Q: What does HSE06 give for a P substitutional on O in monoclinic HfO2 (charge 0, spin 1/2, on the O site with 3 Hf at a mean 2.08 Å, about C1 symmetry, nucleus: Hf with 6 O at 2.06 to 2.28 Å and 1 P at 2.45 Å, 2.45 Å from the atom with the most spin) (remark: this charge is never the stable one)?
A: The spin density integrated over the atom's Voronoi cell is 0.054 electrons, the net s-electron spin within the atom's projector augmented-wave sphere is 0.002 electrons, the l = 1 component of the spin population in the atom's PAW sphere is 0.004 electrons and the atomic d spin population ρd (PAW sphere) is 0.035 electrons.

Task: estimate the binary-encounter-Bethe (BEB) theory on Hartree-Fock orbitals with an ωB97M-V threshold result for gaseous RhCp(CO)(PF3) (name: carbonyl(cyclopentadienyl)(trifluorophosphine)rhodium) (remark: not checked against measurements; Hartree-Fock's electronic state may differ from DFT's).
Answer: electron collisional ionisation rate coefficient in a Maxwellian plasma with kT_e = 2 eV 7.1e-16 m³/s, electron collisional ionisation rate coefficient in a Maxwellian plasma with kT_e = 3 eV 4.5e-15 m³/s, electron collisional ionisation rate coefficient in a Maxwellian plasma with kT_e = 5 eV 2.6e-14 m³/s and electron collisional ionisation rate coefficient in a Maxwellian plasma with kT_e = 10 eV 1.4e-13 m³/s

Task: estimate the ωB97M-V//r²SCAN+rVV10 result for the reaction O-H* + HfCp(OMe)3 → O-Hf(C5H5)(OMe)2* + MeOH (HfCp(OMe)3 = (cyclopentadienyl)trimethoxohafnium) on amorphous Ta2O5 surface with an OH density of 4.7 nm⁻² (simulation cell cross-section 1.27 nm²) (remark: r2SCAN+rVV10 missed its lab check on barriers; includes a rearrangement of the surface; one patch of a glass that a learned potential made; the slab has a lower form).
Answer: barrier height measured from the adsorbed state 0.75 eV

Q: What does HSE06 on r²SCAN+rVV10 geometries give for silicon-alloyed HfO2 in the tetragonal P42/nmc structure with the solute occupying 12.5% of cation positions and filling one by one the adjacent cation layers stacked along the a axis of the polar cell (relaxed lattice, Hf28Si4O64 simulation cell) (remark: the same calculation in r2SCAN+rVV10 missed its lab check; the tetragonal cell is distorted, and is tetragonal only on average)?
A: The energy above the polar orthorhombic phase (Pca2_1) is -36.8 meV per formula unit.

Q: What does ωB97X-D3(BJ) give for the gas-phase ligand exchange MoO2Cl2 + Al(C2H5)3 → MoO2(C2H5)Cl + Al(C2H5)2Cl?
A: The new Mo–C bond length in the first product is 2.09 Å, the Mayer bond order of the new Mo-C bond in the first product is 1.02, the Hirshfeld charge of Mo in the first product is 0.88 e, the Al-Cl bond length in the second product (bond formed by the reaction) is 2.11 Å, the Mayer bond order of the new Al-Cl bond in the second product is 1.14 and the net charge on Al in the second product from Hirshfeld population analysis is 0.56 e.

Q: What does ωB97X-D3(BJ) give for gaseous SiHBr2 (name: dibromosilyl radical)?
A: The Hirshfeld atomic charge of Si is 0.23 e, the Hirshfeld atomic charge of H is -0.05 e, the q_Hirshfeld per Br atom is -0.09 e, the Hirshfeld spin population on the Si atom is 0.69, the Hirshfeld spin population on the H atom is 0.07 and the Hirshfeld spin density on each bromine atom is 0.12.

Task: estimate the LAK on r²SCAN geometries result for R3m InGaZnO4 with 25% of the In atoms replaced by Tl (3.1×10²¹ cm⁻³) (crystal with separate Ga and Zn layers, neutral dopants in a periodic supercell, undoped r2SCAN lattice parameters, without SOC) (remark: not checked against measurements).
Answer: computed forbidden energy gap of the dopant-free host 1.981 eV and computed bandgap from the top of the filled bands to the bottom of the empty bands in the doped cell, on the sampled k-mesh 1.696 eV

Q: What does harmonic transition-state theory on r²SCAN+rVV10//rev-vdW-DF2 give for the breakup of surface-bound SiHI2 into surface-bound SiHI and I fragments on (021)-oriented, Si-terminated C49 TiSi2 (crystal axes chosen so that a < c < b) (remark: the same calculation in rev-vdW-DF2 missed its lab check on barriers; the saddle has no imaginary mode on a rigid slab; the surface itself rearranges)?
A: The log10 of the reverse rate constant in s⁻¹ at 300 °C, per site at unit coverages is 5.6.

Task: estimate the HSE06 result for wurtzite AlN with Mg on 8.33% of the cation sites and Ti on 8.33% of the cation sites (stress-free, one quasi-random Al40Mg4Ti4N48 cell) (remark: the same calculation in r2SCAN+rVV10 missed its lab check).
Answer: kt2 (electromechanical coupling) 10.2 %

Q: What does PBEsol give for a lone Cu adatom on an Ag-doped Cu(111) surface (1/4 of top-layer sites substituted) (remark: not checked against measurements; the added element's arrangement is assumed)?
A: The minimum activation energy for surface diffusion by hopping is 0.455 eV and the exchange-mechanism migration barrier of the adatom at the surface is 1.084 eV.

Q: What does transition-state theory on CCSD(T)//PBE0-D3(BJ) give for the gas-phase reaction SiHMe(OEt)2 + NH3 → SiHMe(NH2)(OEt) + EtOH (remark: not checked against measurements; the barrier from the reactants' complex may be much higher)?
A: The log10 of the rate per molecule in s⁻¹ at a co-reactant partial pressure of 100 Pa and 200 °C is -11.8, the log10 of the rate per molecule in s⁻¹ at a co-reactant partial pressure of 100 Pa and 300 °C is -9.4 and the log10 of the rate per molecule in s⁻¹ at a co-reactant partial pressure of 100 Pa and 400 °C is -7.7.

Task: estimate the PBE0-D3(BJ)//ωB97X-D3(BJ) result for the complex formed between Si(OCH3)3(CH2CH2CH3) and SiH(OSiH3)3 before they react in the gas phase to yield Si(OCH3)2(CH2CH2CH3)(Si(OSiH3)3) and CH3OH (singlet; second reactant: a molecular model of a hydride; surface modeled: silica) (remark: not checked against measurements).
Answer: H_rel (298 K, separated reactants as zero) -32.9 kJ/mol

Task: estimate the B3LYP-D4/C-PCM result for the third transition state in the aqueous cleavage of the Si-O bond of Si(OH)2F-OSiH3 (a cluster model of SiO2) by HF with H3PO4 (3 further explicit waters, etchant at 1 mol/L, its parts already together, associative path; at this point: Si-O breaks).
Answer: distance between the central Si and the leaving O 2.560 Å and magnitude of the imaginary wavenumber 49 1/cm

Q: What does CCSD(T)//ωB97X-D3(BJ) give for the fragmentation of gaseous GaCl2(NSi2H6) into GaCl2 and NSi2H6⁻ upon electron capture (remark: not checked against measurements)?
A: The 0 K thermochemical threshold energy is 1.07 eV.

Task: estimate the r²SCAN on r²SCAN+rVV10 geometries result for an F atom (bonded to C; F-C 1.38 Å; one of 3 alike) of intact adsorbed hexafluoroacetylacetone (enol) on bare Mo(110) (coverage 0.89 per nm²).
Answer: ground-state QTAIM charge of F -0.69 e, final-state partial charge on F from Bader analysis, including the charge of the core hole 0.00 e, ΔN_Bader of the adsorbate (core-hole state minus ground state, overestimates charge transfer) 0.45 and full span of initial-state F 1s XPS shifts within the set of like atoms (highest − lowest) 0.20 eV

Q: What does optB88-vdW//rev-vdW-DF2 give for the reaction SiCl2OCH3* → CH3O* + SiCl2* on Si-terminated TaSi2(10-12) (remark: not checked against measurements)?
A: The ΔE_rxn (species adsorbed separately) is 0.29 eV.

Task: estimate the rev-vdW-DF2 result for the reaction CH3C(CH)CHC(CH)CH3* + O* → CH3C(C)CHC(CH)CH3* + OH* on Ru(10-15) (remark: not checked against measurements).
Answer: ΔE_rxn (species adsorbed separately) -0.38 eV

Task: estimate the HSE06 on r²SCAN geometries result for an In atom (bonded to 5 O; 2.64 Å from the defect) at interstitial H (charge +1; as a hydroxyl; nearest metals In at 2.6 Å, Zn at 2.7 Å, Zn at 2.7 Å, Zn at 2.7 Å and Ga at 3.3 Å) in low-density a-InGaZnO4 (ρ = 5.24 g/cm³) (remark: such values missed their lab check, which had only other elements; a learned potential made the glass).
Answer: quadrupole coupling constant C_Q of ¹¹⁵In 223 MHz

Q: What does DD-RSH-CAM give for a Hf substitutional on Al in aluminum antimonide AlSb?
A: The nearest-neighbor Hf-Sb distance (charge state +1) is 2.79 Å, the displacement of Hf from the lattice site in charge state +1 is 0.13 Å, the nearest-neighbor Hf-Sb distance (charge state 0) is 2.79 Å, the displacement of Hf from the lattice site in charge state 0 is 0.02 Å, the nearest-neighbor Hf-Al distance (charge state -1) is 2.86 Å and the displacement of Hf from the lattice site in charge state -1 is 2.43 Å.

Task: estimate the HSE06 on r²SCAN geometries result for an In atom (neighbours O at 2.06, 2.07, 2.12 and 2.22 Å; nearest metal Ga at 2.98 Å; 1.81 Å from the defect) with the most spin in its sphere at an O vacancy (charge +1; the missing O was bonded to 4 In; nearest metals In at 1.8 Å, In at 2.1 Å, In at 2.2 Å, In at 2.6 Å and In at 3.6 Å) in amorphous In-Ga-Zn oxide (In:Ga:Zn = 4:1:1) (remark: a learned potential made the glass; this form is never the stable one in HSE06).
Answer: s-channel spin population in the atom's projector augmented-wave sphere 0.073 electrons, p contribution to the atom's net spin in its projector augmented-wave (PAW) sphere 0.058 electrons and nd↑ − nd↓ in the atom's PAW sphere 0.011 electrons

Task: estimate the RPBE//rev-vdW-DF2 result for cyclo[CCHCHCHCHCH] adsorbed on Si-terminated tetragonal MoSi2(112) precovered with 16.9 Si per nm² (cell cross-section 1.24 nm^2) (remark: the same calculation in rev-vdW-DF2 missed its lab check on clean surfaces; the surface itself rearranges; the layer rearranges into a lower form than its reference; the layer has a lower arrangement that the search missed).
Answer: formation energy relative to CH4(g) and H2(g) 7.01 eV and ΔΔE_ads vs. clean surface (positive = weaker binding) 0.14 eV

Task: estimate the r²SCAN with half a core hole result for an O atom (neighbours Ga at 1.81 Å (which has 4 O), Zn at 2.01 Å (4 O), In at 2.17 Å (6 O)) in In-Ga-Zn oxide (amorphous, 1:3:2 metal atomic ratio) (sample 1, generated by quenching, no defect introduced, smeared by 1 eV, energy axis anchored to the peak position measured for ZnO) (remark: such values missed their lab check; a learned potential made the glass).
Answer: X-ray absorption onset E_onset at the O K edge (0.25 Mb criterion) 531.31 eV, E_centroid (O K-edge XAS, 528–548 eV) 539.01 eV, position of the 1st of 3 absorption peaks at the O K edge 533.6 eV, E_peak (O K-edge XAS, 2nd of 3 peaks) 535.9 eV and O K-edge XANES peak position (peak 3 of 3) 540.6 eV

Task: estimate the r²SCAN + Boltzmann transport with a constant mean free path result for intermetallic Mg2Au [Pnma] (after r2SCAN structural relaxation, unit cell with b < a < c) (remark: this method missed its lab check; the bands' parts of the mean Hall coefficient nearly cancel, so unequal scattering could change even its sign).
Answer: apparent charge-carrier density from the modulus of the mean Hall constant at 295 K 16.8 ×10²² cm⁻³ and μ_Hall/ℓ (T = 295 K, MFP ℓ in nm) 0.344 cm2/V·s

Task: estimate the HSE06 on r²SCAN+rVV10 geometries result for antipolar orthorhombic (Pbca) ZrO2 with Ce on 6.25% of the cation sites (stress-free, one quasi-random Zr30Ce2O64 cell) (remark: not checked against measurements).
Answer: highest occupied state relative to that of the ferroelectric Pca2_1 phase (anion alignment) -0.12 eV and conduction band minimum relative to that of the polar Pca21 phase (aligned at the anions) 0.02 eV

Q: What does ωB97M-V//ωB97X-D3(BJ) give for the gas-phase dissociation InBrI⁻ → InBr⁻ + I (remark: not checked against measurements)?
A: The dissociation energy at 0 K is 3.59 eV.

Q: What does transition-state theory on PBE0-D3(BJ) give for the gas-phase reaction W(NEt2)6 → W(NHEt)(NEt2)5 + C2H4 (remark: not checked against measurements)?
A: The common logarithm of the unimolecular rate coefficient in the high-pressure limit (s⁻¹), 200 °C is -16.7, the common logarithm of the unimolecular rate coefficient in the high-pressure limit (s⁻¹), 300 °C is -11.3 and the common logarithm of the unimolecular rate coefficient in the high-pressure limit (s⁻¹), 400 °C is -7.5.

Q: What does scalar-relativistic r²SCAN give for a pair of neutral H and Na atoms in vacuum (lowest electronic state found, relative to the separated-atom limit) (remark: not checked against measurements)?
A: The interaction energy ΔE_int at 0.25 Å is 182.1 eV, the interaction energy ΔE_int at 0.3 Å is 120.2 eV, the interaction energy ΔE_int at 0.35 Å is 82.62 eV, the interaction energy ΔE_int at 0.4 Å is 58.93 eV, the interaction energy ΔE_int at 0.45 Å is 43.55 eV and the interaction energy ΔE_int at 0.5 Å is 33.27 eV.

Q: What does r2SCAN give for a Ga atom (bonded to 4 O; 3.09 Å from the defect) at interstitial H (charge +1; as a hydroxyl; nearest metals Ga at 2.4 Å, Ga at 2.5 Å, Ga at 2.7 Å, Ga at 3.1 Å and Ga at 3.3 Å) in amorphous Ga2O3 (remark: not checked against measurements; a learned potential made the glass; includes a lasting rearrangement of the glass; without the cell's charged background, about 0.2 eV higher per unit of positive charge; with the core hole its sign may differ)?
A: The Ga 1s binding energy shift in the initial-state approximation, relative to the Ga mean in the pristine film is 0.09 eV and the initial-state contribution to the Ga 1s binding energy shift, referenced to the same atom with no defect present is -0.08 eV.

Task: estimate the PBEsol on rescaled r²SCAN geometries result for P trapped at a vacancy in Ir [Fm-3m] (equilibrated vacancies, P_P2 = 1 bar, provided no compound phase forms) (remark: not checked against measurements).
Answer: log₁₀ ceq (dissolved P atoms per host atom, T = 100 °C) -2.0, log₁₀ ceq (dissolved P atoms per host atom, T = 400 °C) -2.4 and log₁₀ ceq (dissolved P atoms per host atom, T = 800 °C) -2.6

Q: What does PBE0-D3(BJ) give for the gas-phase reaction cyclo[CH(CH2CH3)CH2CH2CH2CH2CH2] → cyclo[CH2CH2CH2CH2CH2CH] + C2H5?
A: The ΔrH(298 K) is 347.0 kJ/mol and the ΔrS(298 K, 1 bar) is 204 J/(mol K).

Task: estimate the B2GP-PLYP-D3(BJ)//ωB97X-D3(BJ) result for gaseous Nb(NtBu)Br (name: bromo(tert-butylimido)niobium) (remark: not checked against measurements).
Answer: ionization energy without geometry relaxation 6.86 eV, adiabatic ionization potential 6.63 eV, E(neutral) − E(anion) with both at the neutral equilibrium geometry 0.97 eV, AEA 1.37 eV and anion VDE 1.70 eV

Q: What does DD-PBE0 give for diffusion of the pair of substitutional Ge and a vacancy on Si sites along the Σ5 (001) twist grain boundary in diamond-cubic Si (Q = 0) (remark: not checked against measurements; a lower path may exist)?
A: The activation energy for migration along [-130] is 2.31 eV.